Simulation summary

With r2SCAN, we obtain for Ni2Fe2N [P4/mmm] an average DOS within approximately ±0.2 eV of the Fermi level of 0.621 states/eV per atom, a spin polarisation of the electronic states near the Fermi level of -63.04 % and a largest local spin magnetic moment μ_spin of 2.541 μ_B. With HSE06@PBE, we obtain for GeSi2O6 [C222] (-1% biaxial strain in the (001) plane) a calculated minimum vertical band gap of 6.606 eV. Calculations on TiTaSi4 [F222] with r2SCAN (remark: doubtful: it includes the strain energy of another functional's geometry) yield a ΔEf of -0.48 eV atom⁻¹. Calculations on In3Ga5TeSe7 [Cm] (+1.6% biaxial strain in the (100) plane) with MACE-MPA-0+D3(BJ) (machine-learned potential) yield a mean atomic volume of 28.0 Å³/atom. Calculations on InNbO2Te2 [P21] (+1% uniaxial strain along [001]) with PBEsol yield a mean atomic volume of 20.7 Å³/atom. With r2SCAN, we obtain for LiFe11O17 [Cm] a largest local spin magnetic moment μ_spin of 4.080 μ_B. Calculations on Hg2STe [P4/mmm] with CHGNet 0.3.0 (machine-learned potential) (remark: doubtful: it relaxed to a cell whose proportions differ from the given one's by over 8%) yield a mean atomic volume of 27.1 Å³/atom. Calculations on Cd6SeTe5 [P-3m1] with PET-MAD-S 1.6 (machine-learned potential) yield a C44 of 27.31 GPa, a Poisson's ratio νH in the Hill approximation of 0.286, a polycrystalline longitudinal sound velocity of 3.486 km s⁻¹, a speed of sound (shear waves, polycrystal) of 1.907 km s⁻¹ and a Debye temperature from elastic wave velocities of 210.2 K. With PET-OMat-S (machine-learned potential), we obtain for LaCuZn [Imm2] a G_VRH of 15.57 GPa, an E_VRH of 42.61 GPa, a Poisson's ratio νH in the Hill approximation of 0.368, a polycrystalline longitudinal sound velocity of 3.274 km s⁻¹, a speed of sound (shear waves, polycrystal) of 1.496 km s⁻¹ and a Debye temperature from elastic wave velocities of 181.1 K. With r2SCAN, we obtain for TiTa3NbC5 [R3m] (-3% uniaxial strain along [0001], other dimensions held) an average DOS within approximately ±0.2 eV of the Fermi level of 0.261 states/eV per atom. Calculations on SiC [R3m] (at 3 GPa) with PBE yield an average DOS within approximately ±0.2 eV of the Fermi level of 0.148 states/eV per atom. With r2SCAN, we obtain for CsInNb2O7 [P4/mmm] (on the lattice of CsLaNb2O7) a mean distance to the closest neighbouring atom of 2.105 Å and an average distance from the In site to its 12 nearest neighbors of 2.654 Å.